First-principles data

PtPdNd₂O₅ (Pm), temperature: 300
functional: r²SCAN
r2SCAN BTE lattice thermal conductivity along c at room temperature: 6.44 W m-1 K-1